HSE06 gives a substitutional Cu impurity at the Ga site (Cu_Ga) in monoclinic Ga2O3 (at the Ga site with 6 O neighbors (average distance 2.00 Å), spin moment 2 μB in the 0 charge state and 1 μB in the -1 charge state) (remark: the host also self-traps holes; such energies were too low in their lab check) a classical (Franck-Condon) emission energy for radiative hole capture at charge -1 of 1.12 eV and an E_opt (vertical), hole photoionization to the valence band from charge 0 of 3.06 eV.

r2SCAN with HSE06 band edges gives a substitutional In impurity at the Ge site (In_Ge) in ordered Ge0.25Si0.75 (P-4m2, no. 115) (alloy with ordered site occupancies, growth conditions best suited to forming the defect, μ_In − μ_In(elemental) = 0 eV, μ_Ge − μ_Ge(elemental) = 0 eV) (remark: not checked against measurements) a ΔEf(q = 0) with the Fermi energy at the VBM of 1.70 eV, a ΔEf(q = -1) with the Fermi energy at the VBM of 1.74 eV and a defect formation enthalpy with the Fermi energy at midgap of 1.27 eV.

transition-state theory on RPBE//r2SCAN+rVV10 predicts that the reaction AsH2C(CH3)3(g) → AsHC(CH3)3* + H* (dissociative adsorption) at the two atoms of one dimer (bare Ge and bare Ge) on clean Si(001)-2x1 (surface cell area 2.36 nm²) (remark: r2SCAN+rVV10 missed its lab check on barriers) has a log k (base 10, s⁻¹) referenced to the adsorbed state, T = 400 °C of 7.7, a log k (base 10, s⁻¹) referenced to the adsorbed state, T = 600 °C of 8.9, a log k (base 10, s⁻¹) referenced to the adsorbed state, T = 800 °C of 9.6 and a log k (base 10, s⁻¹) referenced to the adsorbed state, T = 1000 °C of 10.1.

LAK on r2SCAN geometries gives an O atom (bonded to 2 In and 2 Zn; 3.99 Å from the defect) at an O vacancy holding one H (charge -1; as H on metal; the missing O was bonded to 1 In, 1 Ga and 1 Zn; nearest metals In at 1.5 Å, Ga at 1.6 Å, Ga at 2.6 Å, Ga at 3.5 Å and Ga at 3.6 Å) in InGaZnO4 in the amorphous state (remark: such values missed their lab check; a learned potential made the glass; the structure isn't a minimum in HSE06; metals trap two of the electrons, and in HSE06 such forms are almost never as stable as charge +1) a ¹⁷O QCC (C_Q) of 2.11 MHz.

rev-vdW-DF2 predicts that NH(ads) on Cu(111) (0.9 nm² surface supercell) has a mean energy of formation per adsorbate from NH3(g) and H2(g) at 1.1 per nm² of 0.68 eV and a mean energy of formation per adsorbate from NH3(g) and H2(g) at 4.4 per nm² of 0.68 eV.

HSE06-D3(BJ)//r2SCAN+rVV10 gives tricarbonyl(trimethylenemethane)ruthenium adsorbed on a full inhibitor layer of (dimethylamino)trimethylsilane (bound by SiMe3(NMe2) + H* → SiC3H9* + C2H7N; 3.0 per nm²), less one molecule per cell, on hydroxylated monoclinic ZrO2(-111) facet bearing 4.5 bridging OH groups per square nanometer (1.33 nm² surface unit cell) (remark: not checked against measurements) a non-dissociative adsorption energy (negative if bound) of -0.87 eV.

PBEsol on r2SCAN+rVV10 geometries predicts that TiO2 in the rutile structure with Al on 2 of the Ti sites and 1 O site left vacant in 16 formula units (most energetically favorable configuration examined, (101) film epitaxially constrained to the MoO2 lattice, symmetry P1, ideal rutile parent-cell axes) (remark: this method missed its lab check; the rutile cell can't hold a distortion that may lower it; for one orientation of the dopants) has an optical dielectric constant ε_opt (E ∥ a) of 5.56, an optical dielectric constant along the b axis of 5.79 and an optical dielectric constant along the c axis of 7.32.

HSE06 gives an O vacancy with added 2 F near the interface of Al2O3 on GaN(0001) (0.8 Å deep in a-Al2O3 on Ga-face GaN (0001), interface 1) (remark: one site in one model; shallow levels aren't counted) a charge state with the lowest formation energy at every Fermi level in the GaN gap of 0.00 e.

HSE06 predicts that a defect pair of Pt on a lattice site and a H interstitial defect (Pt_Si–H_i) in Si (spin magnetic moments of 0 and 1 μB in charge states +1 and 0, respectively) (remark: such barriers missed their lab check, and real ones can be far lower) has a Marcus activation energy for electron capture by the defect in charge state +1 of 0.65 eV.

r2SCAN+rVV10 gives wurtzite AlN alloyed with Zn and Ti at 16.7% and 16.7% of the cation sites, respectively ((0001) epitaxial film, -2% biaxial strain, alloy modeled by one Al32Zn8Ti8N48 SQS) an average Z*_Born(N) for directions perpendicular to c of -2.67 e and an average Born effective charge of N, ∥ c of -2.81 e.

r2SCAN-D4//ωB97X-D3(BJ) predicts that the gas-phase dissociation Cu(acac)(CNMe) → Cu(acac) + CNMe (CNMe: methyl isocyanide, acac: acetylacetonato) (remark: not checked against measurements) has a bond dissociation energy at 0 K of 2.20 eV.

HSE06 on r2SCAN+rVV10 geometries predicts that tetragonal P42/nmc Hf0.5Zr0.5O2 with Ge substituting 6.25% of the cations (εxx = εyy = +2% referred to the polar phase's (111) plane, this phase's own lowest-energy orientation, one SQS realization, Hf15Zr15Ge2O64) (remark: the same calculation in r2SCAN+rVV10 missed its lab check; the tetragonal cell is distorted, and is tetragonal only on average) has a ΔE relative to the polar Pca2_1 film of -8.6 meV per formula unit.

r2SCAN+rVV10 predicts that the perovskite phase of BaZrO3 (pseudomorphic (110) layer, biaxial strain ε∥ = -2%, Imma) (remark: not checked against measurements) has a relative contribution of O orbitals to the VB edge of 0.99, a proportion of the conduction band edge derived from zirconium states of 0.87, a proportion of the conduction band edge derived from barium states of 0.07 and a proportion of the conduction band edge derived from oxygen states of 0.05.

HSE06 + Boltzmann transport with a constant mean free path gives CaHg3 (P6_3/mmc, no. 194) (r2SCAN-optimized geometry) (remark: the same calculation in r2SCAN missed its lab check; a component's sign depends on the scattering that is assumed) a low-field ordinary Hall constant at 295 K for a field applied along the a direction (positive if hole-like) of -2.49 ×10⁻¹⁰ m³/C, an initial slope dρ_H/dB of the ordinary Hall resistivity at 295 K for B ∥ c (negative if electron-like) of 0.518 ×10⁻¹⁰ m³/C and a low-field ordinary Hall constant at 295 K, averaged over field directions (positive if hole-like) of -1.49 ×10⁻¹⁰ m³/C.

PBEsol + defect scattering theory predicts that a substitutional Co impurity at the Ni site (Co_Ni) in NiSi2 (Fm-3m, no. 225) (remark: not checked against measurements; the real crystal may never be dilute in its defects) has a specific residual resistivity (dilute limit) of 1.11 μΩ cm per at.%.

optB88-vdW on rev-vdW-DF2 geometries gives an ordered monolayer of the phosphonic acid C8H19O3P (R-PO(OH)2 → RPO3H* + ½ H2, R = octyl) on unmodified cobalt (0001) (3.81 molecules/nm², 1 per cell) (remark: not checked against measurements; noisy by about 0.05 eV) a WF of the uncoated surface of 5.23 eV.

LAK on r2SCAN geometries gives an O atom (bonded to 2 In and 2 Ga at 1.97 to 2.28 Å) in amorphous oxide of In and Ga in the atomic ratio 1:2 (pristine, quenched model 1) (remark: such values missed their lab check; a learned potential made the glass) a ¹⁷O QCC (C_Q) of 1.43 MHz.

transition-state theory on HSE06-D3(BJ)//r2SCAN+rVV10 predicts that the reaction O-H* + BuCCH → O-(BuCCH·H)* (BuCCH = 1-hexyne) on amorphous SiO2 with 4.1 OH per nm² (1.45 nm² cell, gas at 10 Pa) (remark: r2SCAN+rVV10 missed its lab check on sticking probabilities; one patch of a glass that a learned potential made; the slab has a lower form) has an Arrhenius activation energy of the surface reaction starting from the adsorbed state at 250 °C of 1.59 eV, a base-10 logarithm of the unimolecular rate constant from the adsorbed state in s⁻¹ at 250 °C of -3.8, a base-10 logarithm of the reverse rate coefficient in s⁻¹ at 250 °C of -9.8 and a log10 of the reaction probability per surface collision at 250 °C of -12.2.

HSE06 (partly with r2SCAN force constants) + T-matrix and Boltzmann transport gives a F interstitial defect (F_i) in wurtzite BeO (P6_3mc, no. 186) (charge state -1, free-carrier scattering neglected, defect concentration 1 × 10²⁰ cm⁻³, directionally averaged) (remark: the same calculation in r2SCAN missed its lab check on dopants that give free carriers; the defect's scattering is probably a little low) a 300 K lattice thermal conductivity with phonon MFPs boundary-limited to 20 nm of 38.7 W m⁻¹ K⁻¹, a 300 K lattice thermal conductivity with phonon MFPs boundary-limited to 100 nm of 73.9 W m⁻¹ K⁻¹ and a 300 K lattice thermal conductivity with phonon MFPs boundary-limited to 1000 nm of 114 W m⁻¹ K⁻¹.

RPBE ΔSCF on r2SCAN+rVV10 geometries predicts that an S atom (bonded to 2 Si and Co of the surface) of reacted COS (split into CO (on Co) and S (on Co and Si)) on clean Si-Co-Si trilayer-terminated CoSi2(111) (adsorbed at a surface density of 0.91 × 10¹⁴ per cm²) (remark: its lab check passed, but had no case like this; other products may be lower) has a S 2p3/2 BE (vs. EF, one-point calibration to experiment) of 161.32 eV.

r2SCAN predicts that the intrinsic stacking fault on the (111) plane of an fcc Cu0.917Ti0.083 random solid solution (segregation-free) (remark: this method probably overstates the magnetism; rough) has an expansion normal to the fault plane of 0.00 angstrom.

RPBE on r2SCAN geometries predicts that Sb_Si at the (001) stacking fault in TiSi2 (Fddd, no. 70) (displacement vector 1/4[110], lattice parameters b < a < c) (remark: not checked against measurements) has a segregation energy at the site closest to the fault plane (negative = bound) of -0.148 eV.

r2SCAN gives an O atom (bonded to 2 In and 1 Ga at 1.87 to 2.12 Å) (the lower in coupling of 2 such) in amorphous In-Ga oxide (In:Ga = 3:1) (defect-free, quenched sample 1) (remark: such values missed their lab check; a learned potential made the glass) a ¹⁷O QCC (C_Q) of 3.83 MHz and an EFG tensor asymmetry of 0.58.

transition-state theory on rev-vdW-DF2//r2SCAN+rVV10 gives the reaction C6H6N* + H2 → aniline + H* at a full inhibitor layer of aniline (bound by aniline + OH* → C6H6N* + H2O; 4.5 per nm²) on OH-terminated amorphous Al2O3 (7.2 OH nm⁻²) (10 Pa gas pressure, 1.11 nm² cell) (remark: r2SCAN+rVV10 missed its lab check on layers' densities and losses; one patch of a glass that a learned potential made; the loss may only thin the layer; the slab has a lower form) a log10(net TOF / s⁻¹) at 150 °C, without competing reactions of -17.6, a log10(net TOF / s⁻¹) at 250 °C, without competing reactions of -13.7, a log10(net TOF / s⁻¹) at 350 °C, without competing reactions of -11.0 and a log10(net TOF / s⁻¹) at 450 °C, without competing reactions of -9.1.

optB88-vdW//rev-vdW-DF2 predicts that atomic H coadsorbed with 5.9 preadsorbed O atoms per nm² on Ru(0001) (1.02 nm² surface supercell) (remark: the same calculation in rev-vdW-DF2 missed its lab check on clean surfaces) has a ΔEf (vs. H2(g)) of -0.24 eV and an adsorption energy difference from the bare surface (positive if weaker) of 0.31 eV.

harmonic transition-state theory on optB88-vdW//rev-vdW-DF2 gives Cl atom transfer from adsorbed RuCl3 to the Al-terminated RuAl(100) surface, leaving RuCl2* (remark: the same calculation in rev-vdW-DF2 missed its lab check on barriers) a common logarithm of the rate constant of the back reaction in s⁻¹ per site, at 300 °C and unit coverages of 6.7.

r2SCAN+rVV10 predicts that HfO2:(Y,F) in the polar Pca2₁ phase, 6.25% cation-site Y and 3.12% anion-site F (zero stress, one Hf30Y2O62F2 SQS supercell, best unconstrained minimum-energy path found for switching 32 f.u.) (remark: not checked against measurements) has a ferroelectric switching barrier of 49.3 meV per formula unit.

scalar-relativistic PBE0 predicts that an isolated neutral Se–Br atom pair (lowest-energy electronic solution found, head-on encounter, energy as ECM) (remark: not checked against measurements) has a turning-point distance for a collision energy of 1 eV of 1.804 angstrom, a turning-point distance for a collision energy of 3 eV of 1.726 angstrom, a turning-point distance for a collision energy of 10 eV of 1.570 angstrom, a turning-point distance for a collision energy of 30 eV of 1.363 angstrom, a turning-point distance for a collision energy of 100 eV of 1.087 angstrom and a turning-point distance for a collision energy of 300 eV of 0.834 angstrom.

harmonic transition-state theory on rev-vdW-DF2 predicts that *CH2CC → *CHCC + *H on the Al/Ir-terminated IrAl(110) facet (remark: this method missed its lab check on barriers) has a log10 of the forward rate constant in s⁻¹ at 200 °C of 1.4, a log10 of the forward rate constant in s⁻¹ at 300 °C of 3.5, a log10 of the forward rate constant in s⁻¹ at 400 °C of 5.0 and a common logarithm of the rate constant of the back reaction in s⁻¹ per site, at 300 °C and unit coverages of 6.9.

transition-state theory on ωB97M-V//r2SCAN+rVV10 gives diethyl sulfide adsorbed on a-Si3N4 with 4.3 NH2/nm² and 4.3 NH/nm² (1.16 nm² surface unit cell) (remark: not checked against measurements; one patch of a glass that a learned potential made; the slab has a lower form) an Arrhenius activation energy of molecular desorption at 250 °C of 0.60 eV, a log10 k_des (k_des in s⁻¹) for desorption of the intact molecule at 150 °C of 9.1, a log10 k_des (k_des in s⁻¹) for desorption of the intact molecule at 250 °C of 10.5, a log10 k_des (k_des in s⁻¹) for desorption of the intact molecule at 350 °C of 11.4 and a log10 k_des (k_des in s⁻¹) for desorption of the intact molecule at 450 °C of 12.0.

DD-PBE0 on HSE06 geometries predicts that a defect pair of a substitutional F impurity at the O site and an O vacancy (F_O–V_O) in baddeleyite-type HfO2 (charge -2, spin 1/2, on the O site with 4 Hf at a mean 2.20 Å and the O site with 3 Hf at a mean 2.08 Å, about C1 symmetry, nucleus: Hf with 6 O at 2.13 to 2.32 Å, 3.17 Å from the atom with the most spin) has a Voronoi atomic spin population ρ of 0.181 electrons.

ωB97X-D3(BJ) gives the gas-phase pre-insertion complex of WOF4 and SiH2 leading to WO(SiH2F)F3 (calculated as a singlet) a d(W–F) for the bond broken by the reaction of 1.84 angstrom, a Mayer bond order of the W–F bond broken in the reaction of 1.04, a W-Si bond distance (bond that forms during the reaction) of 3.68 angstrom, a bond order (Mayer) of the W–Si bond formed on going from reactants to products of 0.12, a Si-F bond distance (bond that forms during the reaction) of 4.16 angstrom and a bond order (Mayer) of the Si–F bond formed on going from reactants to products of 0.00.